DFT results

HSE06 + SOC gives InSiP3 (space group Pnma) an undoped conductivity σ divided by scattering time τ at room temperature of 0.00012 ×10¹⁸ per Ω m s, an undoped conductivity σ divided by scattering time τ at 600 K of 0.046 ×10¹⁸ per Ω m s and an undoped conductivity σ divided by scattering time τ at 900 K of 0.44 ×10¹⁸ per Ω m s.